Computed values

Calculations on HfMn2Ga5 (space group I4/mmm, No. 139) (antiferromagnetic order between adjacent (100) planes) with PBEsol yield a mean atomic volume of 14.9 Å³ per atom.

With PET-MAD-S 1.6 (machine-learned potential), we obtain for MgLa2 (space group I4/mmm, No. 139) (under 1.5 GPa pressure) a mean atomic volume of 31.4 Å³ per atom.

Calculations on CsAuC2 (space group P42/mmc) with r2SCAN+D3(BJ) yield a mean atomic volume of 29.1 Å³ per atom.

With PBEsol, we obtain for MgZnSn2As4 (space group C2, No. 5) a mean atomic volume of 26.3 Å³ per atom.